Relaxed structures from a DFT study of these cases, among others:
- the reaction Sn(OCH3)2* + F* + CH3OH(g) → Sn(OCH3)3* + HF(g) at a top Sn atom (originally bonded to 6 F) on SnF4(001)
- the reaction Sn(OCH3)3* + F* → Sn vacancy + SnF(OCH3)3(g) at a top Sn atom (originally bonded to 6 F) on SnF4(001)
- the reaction Sn* + 4 F* → Sn vacancy + SnF4(g) at a top Sn atom (originally bonded to 6 F) on SnF4(001)
- the reaction Sn* + 4 F* + 3 CH3OH(g) → Sn vacancy + SnF(OCH3)3(g) + 3 HF(g) at a top Sn atom (originally bonded to 6 F) on SnF4(001)
- the etch reaction SnF4(s) + 3 CH3OH(g) → SnF(OCH3)3(g) + 3 HF(g) of bulk SnF4 (I4/mmm)
- the reaction Sn(OCH3)2* + F* + Si(CH3)3(OCH3)(g) → Sn(OCH3)3* + SiF(CH3)3(g) at a top Sn atom (originally bonded to 6 F) on SnF4(001)
- the reaction Sn* + 4 F* + 3 Si(CH3)3(OCH3)(g) → Sn vacancy + SnF(OCH3)3(g) + 3 SiF(CH3)3(g) at a top Sn atom (originally bonded to 6 F) on SnF4(001)
- a top Sn atom (originally bonded to 6 F) carrying 2 OCH3 (the surface has 2 F fewer) on SnF4(001)

They can include metastable forms and reference structures, such as a clean host or a free molecule. Learned potentials proposed many of the starting structures, and made any amorphous part.

A slab (3 C, 117 F, 9 H, 3 O and 30 Sn atoms), relaxed in r2SCAN+rVV10 with the first 40 atoms held:
162
Lattice="12.8433 0 0 0.0001 12.8432 0 0 0 30" pbc="T T F"
F 6.421 -0.001 6
F 2.568 1.284 6
F 11.558 2.568 6
F 7.705 3.852 6
F 3.853 5.136 6
F 0 6.421 6
F 8.99 7.705 6
F 5.137 8.99 6
F 1.284 10.274 6
F 10.274 11.558 6
Sn 6.421 -0.001 7.871
F 4.495 0.642 7.851
F 10.916 0.641 7.852
Sn 2.568 1.284 7.872
F 0.641 1.926 7.852
F 7.064 1.926 7.851
Sn 11.558 2.568 7.872
F 3.21 3.21 7.852
F 9.632 3.211 7.852
Sn 7.705 3.852 7.872
F 5.779 4.495 7.852
F 12.201 4.494 7.852
Sn 3.852 5.137 7.872
F 1.926 5.779 7.852
F 8.348 5.779 7.852
Sn -0.001 6.421 7.871
F 4.495 7.063 7.851
F 10.916 7.063 7.852
Sn 8.99 7.705 7.872
F 0.642 8.347 7.852
F 7.063 8.348 7.852
Sn 5.137 8.989 7.872
F 3.21 9.632 7.852
F 9.633 9.632 7.852
Sn 1.284 10.274 7.872
F 5.779 10.916 7.852
F 12.201 10.916 7.852
Sn 10.274 11.558 7.872
F 1.927 12.2 7.852
F 8.348 12.2 7.852
F 6.421 0 9.76
F 2.571 1.28 9.762
F 8.981 1.267 9.847
F 5.145 2.557 9.806
F 11.557 2.562 9.761
F 7.705 3.847 9.762
F 1.283 3.858 9.798
F 3.855 5.141 9.762
F 10.277 5.131 9.802
F 0 6.425 9.761
F 6.413 6.421 9.794
F 2.576 7.709 9.802
F 8.988 7.707 9.761
F 5.137 8.992 9.761
F 11.557 8.998 9.81
F 1.284 10.275 9.762
F 3.866 11.557 9.826
F 10.272 11.559 9.761
F 12.831 12.835 9.801
F 7.701 10.284 9.866
Sn 0.001 0 11.69
F 4.53 0.632 11.73
F 10.907 0.614 11.727
Sn 8.988 1.276 11.737
F 0.632 1.932 11.677
F 7.05 1.885 11.742
Sn 5.136 2.568 11.696
F 3.208 3.205 11.672
F 9.641 3.202 11.695
Sn 1.286 3.853 11.688
F 5.787 4.489 11.677
F 12.204 4.499 11.692
Sn 10.275 5.131 11.692
F 1.923 5.783 11.687
F 8.355 5.787 11.682
Sn 6.422 6.416 11.683
F 4.502 7.086 11.725
F 10.911 7.06 11.692
Sn 2.566 7.709 11.691
F 7.041 8.344 11.703
F 0.641 8.356 11.687
Sn 11.555 8.987 11.7
F 3.239 9.625 11.709
F 9.639 9.647 11.716
F 12.176 10.923 11.732
Sn 3.854 11.558 11.716
F 1.926 12.202 11.68
Sn 7.702 10.267 11.758
F 5.79 10.948 11.753
F 8.322 12.2 11.769
F 0.014 0.014 13.576
F 2.559 1.342 13.603
F 8.995 1.321 13.626
F 5.141 2.575 13.583
F 11.583 2.556 13.635
F 1.279 3.868 13.577
F 7.735 3.856 13.595
F 3.847 5.093 13.583
F 10.284 5.128 13.582
F 6.44 6.402 13.57
F 12.829 6.442 13.645
F 2.546 7.713 13.578
F 11.544 8.975 13.588
F 7.736 10.147 13.64
F 1.319 10.265 13.621
F 3.812 11.598 13.601
F 9.001 7.696 13.669
F 5.19 9.223 13.79
F 10.055 11.625 13.817
F 6.614 12.514 14.048
F 4.443 7.118 15.331
F 12.147 10.855 15.401
F 4.495 0.541 15.462
Sn 2.636 1.3 15.491
Sn 11.613 2.569 15.522
Sn 7.724 3.823 15.482
F 5.833 4.572 15.531
Sn 3.886 5.189 15.47
F 1.922 5.739 15.537
Sn 0.011 6.447 15.532
Sn 1.257 10.323 15.509
F 1.831 12.274 15.528
F 11.161 0.587 15.625
F 0.728 2.048 15.579
F 6.951 1.964 15.553
F 9.64 3.11 15.553
F 3.315 3.224 15.574
F 12.152 4.529 15.556
F 8.458 5.723 15.561
F 10.937 7.152 15.597
Sn 8.972 7.698 15.555
F 6.985 8.119 15.641
F 0.718 8.353 15.571
F 3.237 9.816 15.624
Sn 5.14 9.042 15.672
F 9.445 9.683 15.668
Sn 10.238 11.587 15.699
Sn 6.473 12.773 15.92
O 6.186 10.709 16.343
O 8.558 12.628 16.341
F 3.925 5.23 17.346
F 2.639 1.278 17.372
F 11.563 2.586 17.402
F 7.753 3.822 17.369
F 0.021 6.422 17.406
F 8.965 7.681 17.436
F 1.195 10.361 17.383
H 8.328 1.494 17.533
H 5.16 2.202 17.495
F 4.791 8.549 17.464
F 10.659 11.28 17.519
C 8.869 0.554 17.568
H 9.933 0.757 17.61
H 7.045 9.365 17.722
C 6.745 10.407 17.687
O 5.996 0.28 17.76
H 7.623 11.028 17.83
C 5.606 1.562 18.258
H 5.993 10.619 18.439
H 8.573 12.824 18.442
H 6.466 2.081 18.688
H 4.854 1.385 19.026

A slab (3 C, 117 F, 9 H, 3 O and 30 Sn atoms), relaxed in r2SCAN+rVV10 with the first 40 atoms held:
162
Lattice="12.8433 0 0 0.0001 12.8432 0 0 0 30" pbc="T T F"
F 6.421 -0.001 6
F 2.568 1.284 6
F 11.558 2.568 6
F 7.705 3.852 6
F 3.853 5.136 6
F 0 6.421 6
F 8.99 7.705 6
F 5.137 8.99 6
F 1.284 10.274 6
F 10.274 11.558 6
Sn 6.421 -0.001 7.871
F 4.495 0.642 7.851
F 10.916 0.641 7.852
Sn 2.568 1.284 7.872
F 0.641 1.926 7.852
F 7.064 1.926 7.851
Sn 11.558 2.568 7.872
F 3.21 3.21 7.852
F 9.632 3.211 7.852
Sn 7.705 3.852 7.872
F 5.779 4.495 7.852
F 12.201 4.494 7.852
Sn 3.852 5.137 7.872
F 1.926 5.779 7.852
F 8.348 5.779 7.852
Sn -0.001 6.421 7.871
F 4.495 7.063 7.851
F 10.916 7.063 7.852
Sn 8.99 7.705 7.872
F 0.642 8.347 7.852
F 7.063 8.348 7.852
Sn 5.137 8.989 7.872
F 3.21 9.632 7.852
F 9.633 9.632 7.852
Sn 1.284 10.274 7.872
F 5.779 10.916 7.852
F 12.201 10.916 7.852
Sn 10.274 11.558 7.872
F 1.927 12.2 7.852
F 8.348 12.2 7.852
F 0.004 0.009 9.8
F 2.57 1.283 9.761
F 8.974 1.286 9.843
F 11.557 2.568 9.763
F 1.281 3.844 9.794
F 7.705 3.85 9.761
F 3.853 5.133 9.761
F 10.263 5.133 9.802
F -0.001 6.418 9.761
F 6.428 6.418 9.807
F 2.566 7.708 9.8
F 8.989 7.703 9.762
F 5.139 8.994 9.762
F 11.561 8.987 9.799
F 1.286 10.281 9.761
F 7.7 10.282 9.807
F 3.86 11.571 9.826
F 10.27 11.562 9.762
F 6.422 12.84 9.76
F 5.143 2.557 9.864
Sn 12.841 -0.001 11.689
F 10.915 0.641 11.692
Sn 8.984 1.286 11.733
F 0.666 1.919 11.727
F 3.2 3.201 11.704
F 9.596 3.221 11.719
Sn 1.283 3.857 11.683
F 5.803 4.49 11.712
F 12.2 4.494 11.679
Sn 10.274 5.137 11.691
F 1.934 5.781 11.685
F 8.34 5.757 11.726
Sn 6.418 6.42 11.697
F 4.49 7.053 11.686
F 10.921 7.063 11.686
Sn 2.569 7.709 11.691
F 7.061 8.346 11.689
F 0.643 8.35 11.695
Sn 11.559 8.99 11.689
F 3.206 9.634 11.685
F 9.635 9.638 11.678
Sn 7.706 10.272 11.696
F 5.791 10.948 11.735
F 12.212 10.912 11.679
Sn 3.853 11.561 11.716
F 1.934 12.228 11.713
F 8.308 12.211 11.737
F 4.526 0.633 11.753
F 7.049 1.902 11.765
Sn 5.133 2.57 11.756
F 9.016 1.248 13.621
F 11.514 2.593 13.586
F 5.072 2.674 13.638
F 1.288 3.875 13.57
F 10.294 5.15 13.578
F 0.022 6.426 13.642
F 6.417 6.414 13.586
F 2.567 7.711 13.58
F 9.009 7.734 13.601
F 5.124 8.953 13.609
F 11.562 8.992 13.579
F 7.706 10.266 13.583
F 3.846 11.509 13.602
F 10.283 11.526 13.597
F 12.835 12.822 13.578
F 3.875 5.162 13.675
F 1.282 10.298 13.653
F 2.802 1.219 13.791
F 7.66 3.632 13.813
F 6.268 0.341 14.047
F 0.661 1.85 15.333
F 8.284 5.767 15.409
F 10.843 0.664 15.517
Sn 11.625 2.556 15.471
Sn 0.023 6.43 15.53
F 10.906 6.992 15.546
Sn 8.984 7.664 15.488
F 7.093 8.426 15.534
Sn 5.147 9.035 15.497
Sn 1.288 10.298 15.541
F 5.672 10.975 15.469
Sn 10.251 11.548 15.484
F 8.302 12.06 15.546
F 3 3.324 15.647
F 9.77 3.409 15.629
F 12.341 4.462 15.556
Sn 3.887 5.156 15.561
F 1.992 5.915 15.594
F 4.61 7.055 15.593
F 0.571 8.389 15.562
F 3.174 9.533 15.57
F 9.704 9.585 15.577
F 12.215 10.996 15.559
F 2.104 12.161 15.616
Sn 2.635 1.302 15.673
Sn 7.745 3.787 15.696
F 5.749 4.314 15.661
Sn 6.398 0.076 15.918
O 4.594 1.118 16.342
O 7.556 1.817 16.334
F 11.66 2.485 17.35
F 3.894 5.147 17.442
F 12.835 6.427 17.404
F 8.953 7.644 17.364
F 5.161 9.045 17.378
F 1.266 10.286 17.416
F 10.265 11.599 17.369
H 8.758 0.589 17.536
F 2.033 1.317 17.466
F 7.757 4.304 17.517
H 7.47 10.538 17.479
C 8.359 1.599 17.56
H 9.181 2.305 17.585
C 4.701 1.753 17.681
H 4.053 2.623 17.718
H 5.727 2.078 17.815
O 6.389 12.334 17.758
C 7.154 11.234 18.258
H 4.423 1.031 18.441
H 7.731 1.735 18.436
H 8.045 11.601 18.772
H 6.515 10.689 18.952

A slab (3 C, 117 F, 9 H, 3 O and 30 Sn atoms), relaxed in r2SCAN+rVV10 with the first 40 atoms held:
162
Lattice="12.8433 0 0 0.0001 12.8432 0 0 0 30" pbc="T T F"
F 6.421 -0.001 6
F 2.568 1.284 6
F 11.558 2.568 6
F 7.705 3.852 6
F 3.853 5.136 6
F 0 6.421 6
F 8.99 7.705 6
F 5.137 8.99 6
F 1.284 10.274 6
F 10.274 11.558 6
Sn 6.421 -0.001 7.871
F 4.495 0.642 7.851
F 10.916 0.641 7.852
Sn 2.568 1.284 7.872
F 0.641 1.926 7.852
F 7.064 1.926 7.851
Sn 11.558 2.568 7.872
F 3.21 3.21 7.852
F 9.632 3.211 7.852
Sn 7.705 3.852 7.872
F 5.779 4.495 7.852
F 12.201 4.494 7.852
Sn 3.852 5.137 7.872
F 1.926 5.779 7.852
F 8.348 5.779 7.852
Sn -0.001 6.421 7.871
F 4.495 7.063 7.851
F 10.916 7.063 7.852
Sn 8.99 7.705 7.872
F 0.642 8.347 7.852
F 7.063 8.348 7.852
Sn 5.137 8.989 7.872
F 3.21 9.632 7.852
F 9.633 9.632 7.852
Sn 1.284 10.274 7.872
F 5.779 10.916 7.852
F 12.201 10.916 7.852
Sn 10.274 11.558 7.872
F 1.927 12.2 7.852
F 8.348 12.2 7.852
F 2.573 1.282 9.762
F 5.151 2.563 9.822
F 11.555 2.567 9.761
F 1.286 3.855 9.796
F 7.704 3.85 9.761
F 3.86 5.136 9.761
F 10.264 5.139 9.797
F 6.432 6.418 9.807
F 12.841 6.422 9.761
F 2.569 7.706 9.805
F 8.99 7.707 9.762
F 5.141 8.993 9.761
F 11.556 9.001 9.801
F 1.281 10.276 9.762
F 7.707 10.288 9.847
F 3.861 11.561 9.811
F 10.272 11.559 9.761
F 6.419 12.842 9.76
F 12.84 12.836 9.8
F 8.979 1.277 9.864
Sn -0.001 0.003 11.69
F 4.533 0.631 11.726
F 10.911 0.618 11.71
F 0.633 1.931 11.682
Sn 5.14 2.57 11.712
F 3.214 3.22 11.68
F 9.616 3.222 11.704
Sn 1.287 3.854 11.686
F 5.807 4.488 11.714
F 12.203 4.491 11.681
Sn 10.278 5.136 11.686
F 1.931 5.779 11.693
F 8.34 5.755 11.732
Sn 6.421 6.424 11.696
F 4.492 7.054 11.686
F 10.916 7.063 11.679
Sn 2.57 7.707 11.696
F 0.642 8.344 11.686
F 7.059 8.35 11.699
Sn 11.559 8.989 11.69
F 3.222 9.63 11.688
F 9.643 9.665 11.717
Sn 7.708 10.279 11.737
F 12.18 10.924 11.726
F 5.789 10.951 11.743
Sn 3.852 11.56 11.701
F 1.924 12.201 11.687
Sn 8.991 1.287 11.756
F 7.055 1.898 11.755
F 8.317 12.216 11.764
F 12.839 0.012 13.578
F 2.563 1.292 13.591
F 9.09 1.342 13.639
F 5.087 2.582 13.596
F 1.29 3.852 13.575
F 10.297 5.13 13.573
F 0.014 6.396 13.643
F 6.402 6.423 13.585
F 2.568 7.697 13.585
F 9.009 7.75 13.585
F 5.099 8.976 13.629
F 11.572 8.965 13.577
F 7.672 10.245 13.625
F 1.323 10.252 13.602
F 3.853 11.574 13.588
F 11.561 2.573 13.65
F 3.876 5.149 13.663
F 7.648 3.61 13.81
F 10.045 11.596 13.795
F 6.75 0.152 14.061
F 8.286 5.755 15.333
F 12.184 10.972 15.38
F 4.572 0.827 15.519
Sn 2.611 1.275 15.48
F 0.639 1.832 15.525
Sn 11.585 2.54 15.536
Sn 0.009 6.405 15.531
F 10.886 6.933 15.546
Sn 8.976 7.641 15.47
F 0.577 8.359 15.546
F 7.086 8.417 15.53
Sn 5.126 9.023 15.517
Sn 1.242 10.286 15.49
F 5.658 10.966 15.537
F 2.006 12.175 15.512
F 10.768 0.666 15.607
F 3.108 3.249 15.57
F 5.738 4.308 15.618
F 12.325 4.439 15.592
Sn 3.877 5.136 15.551
F 1.967 5.848 15.582
F 4.574 7.05 15.594
F 9.828 9.498 15.623
F 3.159 9.561 15.595
F 9.738 3.397 15.684
Sn 7.724 3.792 15.691
Sn 10.208 11.52 15.677
Sn 6.49 0.008 15.932
O 8.243 11.719 16.338
O 7.498 1.842 16.384
F 8.92 7.598 17.35
F 2.54 1.258 17.359
H 9.319 1.435 17.37
F 11.606 2.491 17.417
F 3.875 5.119 17.427
F 12.837 6.43 17.406
F 5.187 9.019 17.398
F 1.185 10.328 17.363
F 7.715 4.431 17.475
H 8.714 10.056 17.55
F 10.743 11.535 17.493
C 8.285 1.646 17.625
H 7.023 10.591 17.622
C 8.057 10.918 17.575
O 5.831 12.643 17.74
H 5.209 1.813 17.957
H 7.856 0.809 18.165
H 8.216 2.541 18.232
H 8.299 11.531 18.438
C 5.302 0.879 18.517
H 4.31 0.593 18.86
H 5.953 1.054 19.377

A slab (3 C, 117 F, 9 H, 3 O and 30 Sn atoms), relaxed in r2SCAN+rVV10 with the first 40 atoms held:
162
Lattice="12.8433 0 0 0.0001 12.8432 0 0 0 30" pbc="T T F"
F 6.421 -0.001 6
F 2.568 1.284 6
F 11.558 2.568 6
F 7.705 3.852 6
F 3.853 5.136 6
F 0 6.421 6
F 8.99 7.705 6
F 5.137 8.99 6
F 1.284 10.274 6
F 10.274 11.558 6
Sn 6.421 -0.001 7.871
F 4.495 0.642 7.851
F 10.916 0.641 7.852
Sn 2.568 1.284 7.872
F 0.641 1.926 7.852
F 7.064 1.926 7.851
Sn 11.558 2.568 7.872
F 3.21 3.21 7.852
F 9.632 3.211 7.852
Sn 7.705 3.852 7.872
F 5.779 4.495 7.852
F 12.201 4.494 7.852
Sn 3.852 5.137 7.872
F 1.926 5.779 7.852
F 8.348 5.779 7.852
Sn -0.001 6.421 7.871
F 4.495 7.063 7.851
F 10.916 7.063 7.852
Sn 8.99 7.705 7.872
F 0.642 8.347 7.852
F 7.063 8.348 7.852
Sn 5.137 8.989 7.872
F 3.21 9.632 7.852
F 9.633 9.632 7.852
Sn 1.284 10.274 7.872
F 5.779 10.916 7.852
F 12.201 10.916 7.852
Sn 10.274 11.558 7.872
F 1.927 12.2 7.852
F 8.348 12.2 7.852
F 6.422 0 9.759
F 12.834 0.001 9.779
F 2.569 1.282 9.761
F 8.988 1.272 9.837
F 5.135 2.563 9.827
F 11.563 2.563 9.762
F 7.703 3.85 9.761
F 1.291 3.85 9.789
F 3.854 5.14 9.762
F 10.272 5.129 9.799
F 0.002 6.422 9.761
F 6.416 6.427 9.808
F 2.579 7.715 9.804
F 8.986 7.706 9.761
F 5.139 8.991 9.761
F 11.55 8.993 9.796
F 1.281 10.279 9.762
F 3.863 11.559 9.848
F 10.271 11.558 9.762
F 7.698 10.278 9.861
Sn 12.841 0 11.667
F 4.544 0.63 11.735
F 10.904 0.616 11.707
Sn 8.987 1.278 11.728
F 0.663 1.924 11.701
F 7.056 1.895 11.726
Sn 5.139 2.568 11.717
F 3.209 3.193 11.706
F 9.62 3.209 11.695
Sn 1.29 3.858 11.678
F 5.787 4.492 11.693
F 12.205 4.499 11.677
Sn 10.275 5.13 11.69
F 1.94 5.783 11.677
F 8.35 5.776 11.696
Sn 6.422 6.419 11.697
F 4.502 7.088 11.732
F 10.906 7.06 11.682
Sn 2.567 7.713 11.694
F 0.639 8.353 11.679
F 7.04 8.351 11.726
Sn 11.552 8.986 11.686
F 3.242 9.627 11.717
F 9.629 9.639 11.717
F 12.179 10.919 11.706
Sn 3.851 11.564 11.739
F 1.928 12.22 11.687
Sn 7.698 10.273 11.752
F 5.783 10.944 11.759
F 8.3 12.211 11.752
F 0.005 12.841 13.548
F 8.962 1.283 13.619
F 5.192 2.576 13.604
F 11.517 2.573 13.57
F 1.29 3.889 13.564
F 3.876 5.096 13.637
F 10.285 5.14 13.579
F 0.003 6.439 13.641
F 6.434 6.406 13.584
F 2.555 7.71 13.582
F 11.544 8.963 13.573
F 7.706 10.233 13.64
F 1.328 10.258 13.604
F 3.801 11.583 13.626
F 2.799 1.266 13.742
F 7.73 3.81 13.658
F 8.966 7.695 13.667
F 10.068 11.594 13.747
F 5.2 9.22 13.823
F 6.361 12.618 14.112
F 0.741 2.037 15.33
F 4.423 7.133 15.421
F 12.123 10.806 15.377
F 11.177 0.553 15.535
Sn 11.642 2.54 15.455
Sn 7.727 3.784 15.544
F 12.143 4.516 15.53
Sn 3.903 5.172 15.525
F 1.926 5.701 15.55
Sn 0.02 6.426 15.529
Sn 1.24 10.315 15.489
Sn 2.658 1.273 15.629
F 9.647 3.058 15.569
F 3.436 3.18 15.622
F 5.87 4.622 15.598
F 8.478 5.692 15.586
F 10.945 7.146 15.573
Sn 8.974 7.67 15.553
F 0.736 8.337 15.565
F 9.419 9.667 15.62
F 3.244 9.85 15.638
Sn 10.214 11.577 15.633
F 1.677 12.302 15.553
F 6.821 1.962 15.663
F 6.977 8.087 15.668
Sn 5.15 9.048 15.703
Sn 6.426 12.773 16.001
O 4.298 0.155 16.259
O 8.556 12.667 16.268
O 6.286 10.692 16.367
F 11.668 2.518 17.335
H 10.02 0.794 17.442
F 2.185 1.598 17.431
F 7.787 3.785 17.424
F 3.902 5.247 17.398
F 0.012 6.412 17.402
F 8.992 7.679 17.434
F 1.191 10.345 17.369
C 8.96 0.58 17.488
H 8.4 1.507 17.523
F 4.797 8.673 17.523
F 10.615 11.25 17.456
H 2.859 12.1 17.515
C 3.909 12.369 17.551
H 7.133 9.29 17.694
C 6.95 10.357 17.65
H 7.9 10.882 17.685
H 4.491 11.464 17.677
F 6.402 0.334 17.869
H 4.094 0.22 18.361
H 8.747 12.826 18.368
H 6.317 10.659 18.479

A molecule (3 C, 1 F, 9 H, 3 O and 1 Sn atoms), relaxed in r2SCAN+rVV10:
17
pbc="F F F"
Sn 0.019 0.004 -0.017
F -0.438 -0.535 1.774
O -1.598 -0.081 -1.09
C -2.763 0.609 -0.634
H -3.564 0.375 -1.336
H -2.614 1.692 -0.623
H -3.068 0.28 0.363
O 1.36 -1.231 -0.683
C 1.077 -2.632 -0.657
H 1.969 -3.142 -1.022
H 0.864 -2.986 0.356
H 0.238 -2.887 -1.309
O 0.71 1.816 0.08
C 1.747 2.106 1.018
H 1.929 3.18 0.968
H 2.675 1.583 0.769
H 1.456 1.849 2.041

A molecule (3 C, 1 F, 9 H, 3 O and 1 Sn atoms), relaxed in r2SCAN+rVV10:
17
pbc="F F F"
Sn 0.137 -0.132 -0.6
F 0.35 -1.458 -1.963
O -0.482 -1.167 0.935
C -0.704 -0.483 2.167
H -0.988 -1.235 2.905
H 0.196 0.028 2.524
H -1.514 0.249 2.089
O -1.113 1.215 -1.23
C -2.327 0.781 -1.844
H -2.961 0.224 -1.147
H -2.862 1.679 -2.156
H -2.141 0.162 -2.725
O 1.82 0.769 -0.237
C 2.919 -0.016 0.227
H 3.717 0.679 0.493
H 2.663 -0.605 1.113
H 3.289 -0.691 -0.55
